Simulation summary

formula; case; functional; remark; C–H bond length [angstrom]; r(C-C) [angstrom]; height above the topmost non-hydrogen atom of the adsorbate-free surface [angstrom]
amorphous SiO2 with 4.1 OH per nm²; "C atom (in C4H10AlO; bonded to 3 H and C; one of 2 alike) of the adsorbed product of the step O-H* + AlMe2(OiPr) → O-AlMe(OiPr)* + CH4, coverage 0.69 per nm²"; r²SCAN+rVV10; "one small patch, and a learned potential made the glass; the surface is metastable, as it has a lower form; the product may have lower forms"; 1.09; 1.52; 2.1